Calculations on GaScZnSeS₂Te (P1) with GGA-PBEsol yield an enthalpy of formation of -0.87 eV per atom.